DFT results

Crystal; Symmetry; Case; Method; Remark; Result
BaCaZnAs2; Cmc21; (110) surface, 8.4 Å film; PET-MAD-S 1.6 (machine-learned potential); -; surface energy 0.88 J/m2
Au2CoLa5; Pbam, #55; -; vdW-DF-cx; -; electronic density of states near the Fermi level (within about 0.4 eV) 1.078 states/eV per atom
Ni2Nb; Fd-3m, #227; Hf-for-Nb substitution, 1 in every 8 substituted; WC; doubtful; total spin moment m_s of the cell 2.284 μ_B
SrBa2S3; Immm, #71; (010)-oriented surface, 9.3 Å slab; DFT (LDA); doubtful: it includes the strain energy of another functional's geometry; surface energy 0.44 J/m2